Calculated properties

## Sb3O2S3 (I4/mmm)
r²SCAN+rVV10 results
volumetric mass density: 5.42 g/cm^3